* AgCdGaTe<sub>3</sub> (No. 8), Cm order with 57% unlike pairs: PBEsol0 (remark: doubtful: it includes the strain energy of another functional's geometry) E − E(Cm order, 71% unlike pairs) 3.102 meV atom⁻¹
* AgZnAlSe<sub>3</sub> (No. 9): LDA+U (remark: doubtful: it includes the strain energy of another functional's geometry) E − E(Cm order, 71% unlike pairs) -0.498 meV atom⁻¹
* AgCdInSe<sub>3</sub> (No. 9): r2SCAN E − E(Cm order, 71% unlike pairs) -0.401 meV atom⁻¹
* MgAgAlSe<sub>3</sub> (No. 9): r2SCAN+rVV10 (remark: doubtful: it includes the strain energy of another functional's geometry) E − E(Cm order, 71% unlike pairs) -9.304 meV atom⁻¹
* BeCuGaSe3 (Cc): optB86b-vdW (remark: doubtful: it includes the strain energy of another functional's geometry) E − E(Cm order, 71% unlike pairs) -1.051 meV atom⁻¹
* CuZnGaSe<sub>3</sub> (No. 8), Cm order with 57% unlike pairs: r2SCAN E − E(Cm order, 71% unlike pairs) 30.20 meV atom⁻¹
* CuGeSiP3 (Cm), Cm order with 57% unlike pairs: LDA (remark: doubtful: it includes the strain energy of another functional's geometry) E − E(Cm order, 71% unlike pairs) 42.14 meV atom⁻¹